Simulation summary

ωB97M-V/SMD//B3LYP-D4 gives Si–O bond cleavage in Si(OSiH3)(OH)2-OSiH3 (a cluster model of SiO2) by HF2⁻ in aqueous solution (3 additional explicit water molecules, 1 M etchant, associative mechanism) (remark: this method missed its lab check) a reactant-complex free energy at 25 °C, referenced to the free reactants of 12.6 kJ mol⁻¹, a ΔG‡(TS1) vs. separated reactants (Si–F formation + H transfer, 25 °C) of 46.6 kJ mol⁻¹, a ΔG(INT1, adduct) at 25 °C relative to separated reactants of 31.2 kJ mol⁻¹, a Gibbs free energy of the second intermediate (adduct) relative to the separated reactants at 25 °C of 36.7 kJ mol⁻¹, a G_rel of the 3rd TS (Si-O bond-breaking step, T = 25 °C, zero at isolated reactants) of 39.5 kJ mol⁻¹ and a G_rel of the product complex (25 °C, reference: infinitely separated reactants) of 17.1 kJ mol⁻¹.
r2SCAN-D4/SMD//B3LYP-D4 gives the reaction in which aqueous peracetic acid oxidizes the germanium–hydrogen bond of the Ge(SiH3)F2-H cluster model for SiGe (3 additional explicit water molecules, 1 M etchant, stepwise oxidation) (remark: this method missed its lab check) a reactant-complex free energy at 25 °C, referenced to the free reactants of 20.9 kJ mol⁻¹, a Gibbs free energy of the intermediate (adduct) relative to the separated reactants at 25 °C of 26.1 kJ mol⁻¹, a Gibbs free energy change from the separate reactants to transition state 2 (O–H bond formation, Ge–H and O–O bond rupture, H transfer) at 25 °C of 79.6 kJ mol⁻¹ and a G_rel of the product complex (25 °C, reference: infinitely separated reactants) of -363.9 kJ mol⁻¹.
LC-ωPBE-D3(BJ)/SMD//B3LYP-D4 gives the aqueous cleavage of the Si-Cl bond of Si(SiH3)3-Cl (a cluster model of silicon after a halogen's etch) by water (helped by NH4⁺) (direct reaction in 1 M etchant without forming an adduct, 3 extra explicit solvent waters) (remark: this method missed its lab check) a reactant-complex free energy at 25 °C, referenced to the free reactants of 28.1 kJ mol⁻¹, a relative free energy of the TS (Si-O formation, Si-Cl cleavage and H transfer, separated reactants = 0, 25 °C) of 46.3 kJ mol⁻¹ and a G_rel of the product complex (25 °C, reference: infinitely separated reactants) of 18.1 kJ mol⁻¹.
LC-ωPBE-D3(BJ)/SMD//B3LYP-D4 predicts that the aqueous reaction SiF3-CH3 + H2O (Si–C cleavage, low-k organosilicate cluster model) (1 further explicit water, in pure water, associative path) (remark: this method missed its lab check) has a reactant-complex free energy at 25 °C, referenced to the free reactants of 22.4 kJ mol⁻¹, a Gibbs energy of the first transition state relative to the separated reactants (2 Si-O bonds form, 25 °C) of 71.3 kJ/mol, a Gibbs free energy of the intermediate (adduct) relative to the separated reactants at 25 °C of 66.9 kJ mol⁻¹, a G_rel(TS2) at 25 °C (Si–C bond rupture and H transfer, separated reactants = 0) of 179.7 kJ mol⁻¹ and a G_rel of the product complex (25 °C, reference: infinitely separated reactants) of -58.4 kJ mol⁻¹.
DLPNO-CCSD(T)/CBS//B3LYP-D4 plus ωB97M-V/SMD solvation predicts that Ge–Si bond cleavage in GeH3-SiH3 (a cluster model of SiGe) by OH⁻ in aqueous solution (direct reaction in 1 M etchant without forming an adduct, 3 extra explicit solvent waters) (remark: this method missed its lab check) has a reactant-complex free energy at 25 °C, referenced to the free reactants of 32.0 kJ mol⁻¹, a Gibbs energy at 25 °C of transition state 1 (Ge–O formation with Ge–Si scission) with respect to the infinitely separated reactants of 123.3 kJ mol⁻¹, a G_rel of the intermediate after bond scission and attachment of a new group to the center (25 °C, reference: separated reactants) of 105.2 kJ mol⁻¹, a G(TS2) − G(separated reactants) for H transfer at 25 °C of 114.6 kJ mol⁻¹ and a G_rel of the product complex (25 °C, reference: infinitely separated reactants) of 20.0 kJ mol⁻¹.
r2SCAN-D4/SMD//B3LYP-D4 predicts that the aqueous oxidation of the Si-Si bond of SiH2(OH)-Si(SiH3)2GeH3 (a cluster model of SiGe) by HO2⁻ (3 additional explicit water molecules, 1 M etchant, stepwise oxidation) (remark: this method missed its lab check) has a reactant-complex free energy at 25 °C, referenced to the free reactants of -13.5 kJ mol⁻¹, an activation free energy from the separated reactants to the first transition state (Si–O bond formation) at 25 °C of 16.5 kJ mol⁻¹, a Gibbs free energy of the intermediate (adduct) relative to the separated reactants at 25 °C of -1.5 kJ mol⁻¹, a Gibbs free energy of TS2 (Si–O formation, Si–Si and O–O cleavage, H transfer) relative to the separated reactants at 25 °C of -21.4 kJ mol⁻¹ and a G_rel of the product complex (25 °C, reference: infinitely separated reactants) of -502.7 kJ mol⁻¹.
ωB97M-V/SMD//B3LYP-D4 predicts that aqueous Si–O hydrolysis (cluster: Si(OSiH3)3-OSiH3, model for: SiO2, reagent: H2O, assisting species: H3PO4) (direct reaction in 1 M etchant without forming an adduct, 3 extra explicit solvent waters) (remark: this method missed its lab check) has a reactant-complex free energy at 25 °C, referenced to the free reactants of 32.8 kJ mol⁻¹, a transition-state free energy relative to infinitely separated reactants at 25 °C (new Si–O bond forms as old Si–O bond breaks, with 4 H transfers) of 99.3 kJ mol⁻¹ and a G_rel of the product complex (25 °C, reference: infinitely separated reactants) of 34.4 kJ mol⁻¹.
PBE0-D3(BJ)/SMD//B3LYP-D4 predicts that the aqueous cleavage of the Si-O bond of C8H24O4Si4 (SMILES C[Si]1(C)O[Si](C)(C)O[Si:1](C)(C)[O:2][Si](C)(C)O1, between its mapped atoms) by acid hydrolysis with H3O⁺ (3 additional explicit water molecules, 1 M etchant, associative mechanism) (remark: this method missed its lab check; probably too high, as the hydronium must stay beside the bond) has a reactant-complex free energy at 25 °C, referenced to the free reactants of 18.8 kJ mol⁻¹, a Gibbs free energy of the intermediate (adduct) relative to the separated reactants at 25 °C of 91.6 kJ mol⁻¹, a G_rel of transition state 2 (H transfer and Si–O bond rupture, 25 °C, zero at the isolated reactants) of 99.0 kJ mol⁻¹ and a G_rel of the product complex (25 °C, reference: infinitely separated reactants) of 36.9 kJ mol⁻¹.
LC-ωPBE-D3(BJ)/SMD//B3LYP-D4 gives the aqueous cleavage of the Si-O bond of Si(CH3)2(CH2OC(O)(C(CH3)(=CH2)))-OCH2CH3 by acid hydrolysis with H3O⁺ (3 further explicit waters, etchant at 1 mol/L, associative path) (remark: this method missed its lab check) a reactant-complex free energy at 25 °C, referenced to the free reactants of 19.9 kJ mol⁻¹, a ΔG‡(TS1) vs. separated reactants (Si–O formation + H transfer, 25 °C) of 69.2 kJ mol⁻¹, a Gibbs free energy of the intermediate (adduct) relative to the separated reactants at 25 °C of 56.6 kJ mol⁻¹, a G_rel of transition state 2 (H transfer and Si–O bond rupture, 25 °C, zero at the isolated reactants) of 69.2 kJ mol⁻¹ and a G_rel of the product complex (25 °C, reference: infinitely separated reactants) of 18.2 kJ mol⁻¹.
LC-ωPBE-D3(BJ)/SMD//B3LYP-D4 gives the aqueous cleavage of the Si-N bond of Si(OH)3-NH2 (a cluster model of silicon nitride) by H2SO4 (3 further explicit waters, etchant at 1 mol/L, its parts already together, associative path) (remark: this method missed its lab check) a reactant-complex free energy at 25 °C, referenced to the free reactants of -17.6 kJ mol⁻¹, a Gibbs free energy of the intermediate (adduct) relative to the separated reactants at 25 °C of -37.0 kJ mol⁻¹, a relative Gibbs energy of TS2 at 25 °C (Si-N cleavage and 2 H transfers, separated reactants set to zero) of -3.7 kJ mol⁻¹ and a G_rel of the product complex (25 °C, reference: infinitely separated reactants) of -79.9 kJ mol⁻¹.
r2SCAN-D4/SMD//B3LYP-D4 gives the aqueous cleavage of the Si-N bond of Si(NH2)3-N(SiH3)2 (a cluster model of silicon nitride) by water (helped by HF) (3 further explicit waters, etchant at 1 mol/L, associative path) (remark: this method missed its lab check) a reactant-complex free energy at 25 °C, referenced to the free reactants of -6.2 kJ mol⁻¹, an activation free energy from the separated reactants to the first transition state (Si–O bond formation) at 25 °C of 26.8 kJ mol⁻¹, a ΔG(INT1, adduct) at 25 °C relative to separated reactants of -6.8 kJ mol⁻¹, a G(TS2, 2 H transfers) − G(separated reactants) at 25 °C of -0.1 kJ mol⁻¹, a Gibbs free energy of the second intermediate (adduct) relative to the separated reactants at 25 °C of -5.6 kJ mol⁻¹ and a Gibbs free energy of TS3 (2 H transfers) relative to the separated reactants at 25 °C of -0.9 kJ mol⁻¹.
r2SCAN-D4/SMD//B3LYP-D4 gives the aqueous oxidation of the Ge-Ge bond of GeH2(GeH3)-GeH3 (a cluster model of germanium) by H2O2 with F⁻ (3 more explicit waters, c(etchant) = 1 mol/L, etchant preassembled, oxidation in one step) (remark: this method missed its lab check) a reactant-complex free energy at 25 °C, referenced to the free reactants of 22.6 kJ mol⁻¹, a Gibbs energy of the transition state relative to the separated reactants (2 Ge-O bonds form, Ge-Ge breaks, O-O breaks and 2 H transfers, 25 °C) of 108.3 kJ/mol and a G_rel of the product complex (25 °C, reference: infinitely separated reactants) of -310.9 kJ mol⁻¹.
PBE0-D3(BJ)/SMD//B3LYP-D4 predicts that H3PO4 attack on cluster-modeled low-k organosilicate (Si(OSiH3)3-CH3) in water with Si-C bond rupture (direct reaction in 1 M etchant without forming an adduct, 3 extra explicit solvent waters) (remark: this method missed its lab check) has a reactant-complex free energy at 25 °C, referenced to the free reactants of 26.3 kJ mol⁻¹, a Gibbs energy of the transition state relative to the separated reactants (Si-O forms, Si-C breaks and 2 H transfers, 25 °C) of 186.7 kJ/mol and a G_rel of the product complex (25 °C, reference: infinitely separated reactants) of -65.5 kJ mol⁻¹.
ωB97M-V/SMD//B3LYP-D4 gives the reaction of the F⁻ anion with Si(OH)3–OSi(OH)3 (model compound for SiO2) that cleaves the Si–O linkage in water (6 additional explicit water molecules, 1 M etchant, associative mechanism) (remark: this method missed its lab check) a reactant-complex free energy at 25 °C, referenced to the free reactants of -19.7 kJ mol⁻¹, an activation free energy from the separated reactants to the first transition state (Si–F bond formation) at 25 °C of 15.5 kJ mol⁻¹, a Gibbs free energy of the intermediate (adduct) relative to the separated reactants at 25 °C of 9.0 kJ mol⁻¹, a Gibbs energy of the Si–O cleavage transition state (TS2) at 25 °C measured from the reactants at infinite separation of 34.2 kJ mol⁻¹ and a G_rel of the product complex (25 °C, reference: infinitely separated reactants) of 6.4 kJ mol⁻¹.
LC-ωPBE-D3(BJ)/SMD//B3LYP-D4 predicts that the aqueous-phase hydrolysis of the Si-N linkage by H3O⁺ in the Si(NH2)3-N(CH3)SiH3 cluster representing SiCN (3 additional explicit water molecules, 1 M etchant, associative mechanism) (remark: this method missed its lab check) has a reactant-complex free energy at 25 °C, referenced to the free reactants of -28.6 kJ mol⁻¹, an activation free energy from the separated reactants to the first transition state (Si–O bond formation) at 25 °C of -7.4 kJ mol⁻¹, a ΔG(INT1, adduct) at 25 °C relative to separated reactants of -25.2 kJ mol⁻¹, a G(TS2) − G(separated reactants) for H transfer at 25 °C of -1.7 kJ mol⁻¹, a Gibbs free energy of the second intermediate (adduct) relative to the separated reactants at 25 °C of -8.8 kJ mol⁻¹ and a Gibbs free energy of TS3 (2 H transfers) relative to the separated reactants at 25 °C of -2.7 kJ mol⁻¹.
LC-ωPBE-D3(BJ)/SMD//B3LYP-D4 gives the aqueous cleavage of the Al-N bond of [Al(OH)3-NH2]⁻ (a cluster model of AlN in an alkali) by acid hydrolysis with H3O⁺ (1 M etchant, +3 explicit H2O, hydrolytic cleavage) (remark: this method missed its lab check; includes the metal's uptake of water; the metal may hold too few waters) a reactant-complex free energy at 25 °C, referenced to the free reactants of -104.7 kJ mol⁻¹, a Gibbs free energy of activation for Al–N bond cleavage at 25 °C relative to the separated reactants of -73.6 kJ mol⁻¹ and a G_rel of the product complex (25 °C, reference: infinitely separated reactants) of -119.4 kJ mol⁻¹.